Calculated properties

## 4H-SiC in P63mc, Be on Si's site next to interstitial O, in its lowest form at each charge
DD-r2SCAN results
remark: not checked against measurements
lowest principal elastic dipole moment at charge -2 and EF = Ev (positive sign: defect expands the lattice): 0.8 eV
elastic dipole P_mid (intermediate eigenvalue, positive for outward expansion of the crystal), charge -2, EF = VBM: 5.8 eV
elastic dipole tensor, max. principal value (q = -2, EF at VBM, > 0 for expansion): 27.9 eV

## zinc-blende AlAs in F-43m, vanadium (V, which isn't a vacancy) on Al's site, in its lowest form at each charge
DFT-HSE06 results
remark: not checked against measurements
lowest principal elastic dipole moment at charge -1 and EF = Ev (positive sign: defect expands the lattice): 1.9 eV
elastic dipole P_mid (intermediate eigenvalue, positive for outward expansion of the crystal), charge -1, EF = VBM: 1.9 eV
elastic dipole tensor, max. principal value (q = -1, EF at VBM, > 0 for expansion): 4.9 eV

## monoclinic HfO2 in P21/c, N on O's site next to Ta on Hf's site, in its lowest form at each charge
DFT-r2SCAN results
remark: the supercell may bias an open shell's anisotropy; not checked against measurements
lowest principal elastic dipole moment at charge -1 and EF = Ev (positive sign: defect expands the lattice): -2.6 eV
elastic dipole P_mid (intermediate eigenvalue, positive for outward expansion of the crystal), charge -1, EF = VBM: -1.7 eV
elastic dipole tensor, max. principal value (q = -1, EF at VBM, > 0 for expansion): 4.5 eV

## alpha-Al2O3 in R-3c, Ga on Al's site next to N on O's site, in its lowest form at each charge
DD-r2SCAN results
remark: the spin is unsure; not checked against measurements
lowest principal elastic dipole moment at charge +1 and EF = Ev (positive sign: defect expands the lattice): 3.6 eV
elastic dipole P_mid (intermediate eigenvalue, positive for outward expansion of the crystal), charge +1, EF = VBM: 12.4 eV
elastic dipole tensor, max. principal value (q = +1, EF at VBM, > 0 for expansion): 15.3 eV

## quartz (silica) in P3_221, C incorporated on the O sublattice neighboring Cu at an interstitial site, ground-state structure at each charge state q
HSEsol results
remark: the spin is unsure; the supercell may bias an open shell's anisotropy; not checked against measurements
lowest principal elastic dipole moment at charge +1 and EF = Ev (positive sign: defect expands the lattice): 1.4 eV
elastic dipole P_mid (intermediate eigenvalue, positive for outward expansion of the crystal), charge +1, EF = VBM: 1.6 eV
elastic dipole tensor, max. principal value (q = +1, EF at VBM, > 0 for expansion): 7.2 eV

## baddeleyite (zirconium dioxide), Mg incorporated on the Zr sublattice neighboring Mg incorporated on the Zr sublattice, ground-state structure at each charge state q
DD-r2SCAN results
remark: not checked against measurements
lowest principal elastic dipole moment at charge -2 and EF = Ev (positive sign: defect expands the lattice): -9.2 eV
elastic dipole P_mid (intermediate eigenvalue, positive for outward expansion of the crystal), charge -2, EF = VBM: -2.5 eV
elastic dipole tensor, max. principal value (q = -2, EF at VBM, > 0 for expansion): 7.5 eV

## C in Fd-3m, S on C's site next to interstitial C, in its lowest form at each charge
DD-r2SCAN results
lowest principal elastic dipole moment at charge +1 and EF = Ev (positive sign: defect expands the lattice): 25.3 eV
elastic dipole P_mid (intermediate eigenvalue, positive for outward expansion of the crystal), charge +1, EF = VBM: 44.8 eV
elastic dipole tensor, max. principal value (q = +1, EF at VBM, > 0 for expansion): 76.8 eV

## w-aluminum nitride, B incorporated on the Al sublattice neighboring Zr incorporated on the Al sublattice, ground-state structure at each charge state q
DFT-HSE06 results
remark: not checked against measurements
lowest principal elastic dipole moment at charge +1 and EF = Ev (positive sign: defect expands the lattice): -5.3 eV
elastic dipole P_mid (intermediate eigenvalue, positive for outward expansion of the crystal), charge +1, EF = VBM: -3.3 eV
elastic dipole tensor, max. principal value (q = +1, EF at VBM, > 0 for expansion): -0.5 eV

## ZB gallium arsenide, Cu incorporated on the Ga sublattice neighboring Se incorporated on the As sublattice, ground-state structure at each charge state q
DFT-r2SCAN results
lowest principal elastic dipole moment at charge -1 and EF = Ev (positive sign: defect expands the lattice): -2.1 eV
elastic dipole P_mid (intermediate eigenvalue, positive for outward expansion of the crystal), charge -1, EF = VBM: -1.5 eV
elastic dipole tensor, max. principal value (q = -1, EF at VBM, > 0 for expansion): -1.5 eV

## wurtzite gallium nitride, F incorporated on the N sublattice neighboring In incorporated on the Ga sublattice, ground-state structure at each charge state q
DFT-HSE06 results
remark: not checked against measurements
lowest principal elastic dipole moment at charge +2 and EF = Ev (positive sign: defect expands the lattice): 12.8 eV
elastic dipole P_mid (intermediate eigenvalue, positive for outward expansion of the crystal), charge +2, EF = VBM: 17.2 eV
elastic dipole tensor, max. principal value (q = +2, EF at VBM, > 0 for expansion): 19.3 eV

## rutile tin dioxide in P4_2/mnm, Pt at an interstitial site, lowest-energy state along the hop path
DFT-HSE06 results
remark: not checked against measurements
lowest principal elastic dipole moment at charge +2 and EF = Ev (positive sign: defect expands the lattice): 7.8 eV
elastic dipole P_mid (intermediate eigenvalue, positive for outward expansion of the crystal), charge +2, EF = VBM: 19.1 eV
elastic dipole tensor, max. principal value (q = +2, EF at VBM, > 0 for expansion): 28.4 eV

## rhombohedral LAO, Sb incorporated on the Al sublattice, ground-state structure at each charge state q
DFT-HSE06 results
remark: rough, as the host's stress is far from linear; not checked against measurements
P_min (q = 0), lowest principal value of the elastic dipole tensor Pij (P > 0 for expansion): 14.9 eV
median of the three elastic dipole tensor eigenvalues for the defect with charge 0 (positive when the crystal tends to expand): 36.0 eV
largest principal value of the elastic dipole tensor in charge state 0 (positive for lattice expansion): 36.0 eV

## c-boron nitride, Pd at an interstitial site, lowest-energy state along the hop path
DFT-PBEsol results
remark: not checked against measurements
P_min (q = 0), lowest principal value of the elastic dipole tensor Pij (P > 0 for expansion): 39.7 eV
median of the three elastic dipole tensor eigenvalues for the defect with charge 0 (positive when the crystal tends to expand): 43.8 eV
largest principal value of the elastic dipole tensor in charge state 0 (positive for lattice expansion): 76.0 eV

## cubic tantalum carbide, W incorporated on the Ta sublattice neighboring the Ta vacancy, lowest-energy state along the hop path
RPBE results
remark: a rival form or path lies close; not checked against measurements
lowest principal value of the force dipole tensor (positive when it dilates the crystal): -8.2 eV
P2, elastic dipole tensor eigenvalue with P1 ≤ P2 ≤ P3 (positive for expansion): -8.2 eV
elastic dipole tensor, max. principal value (> 0 for expansion): -7.1 eV

## rock-salt magnesium oxide, N incorporated on the O sublattice neighboring Na incorporated on the Mg sublattice, ground-state structure at each charge state q
DFT-r2SCAN results
remark: the supercell may bias an open shell's anisotropy; not checked against measurements
lowest principal elastic dipole moment at charge -1 and EF = Ev (positive sign: defect expands the lattice): 8.2 eV
elastic dipole P_mid (intermediate eigenvalue, positive for outward expansion of the crystal), charge -1, EF = VBM: 8.8 eV
elastic dipole tensor, max. principal value (q = -1, EF at VBM, > 0 for expansion): 8.8 eV

## beta-gallium(III) oxide, Ge incorporated on the Ga sublattice neighboring Mg incorporated on the Ga sublattice, ground-state structure at each charge state q
DFT-HSE06 results
remark: not checked against measurements
P_min (q = 0), lowest principal value of the elastic dipole tensor Pij (P > 0 for expansion): 0.9 eV
median of the three elastic dipole tensor eigenvalues for the defect with charge 0 (positive when the crystal tends to expand): 1.7 eV
largest principal value of the elastic dipole tensor in charge state 0 (positive for lattice expansion): 3.0 eV